Simulation summary

With hybrid DFT (HSE06), we obtain for V_O + 2 H near the amorphous HfO2/amorphous SiO2 interface, model 2 (0.3 Å deep in a-HfO2, measured from interface 1) (remark: one site in one model; a lower structure may be missing; includes a wider rearrangement of the stack; its depth differs with its charge; not checked against measurements) a reaction energy of passivation with H2 as the atomic reservoir, EF at midgap of amorphous HfO2 (negative if exothermic) of -0.18 eV.